Within r2SCAN+D3(BJ), a sheet of CdTeMoO6 (P-421m) (1 layer) is found to have an average distance from each atom to its closest neighbor of 1.863 Å, an out-of-plane distance between the outermost atoms of 7.805 Å and an a-axis length of 5.259 Å.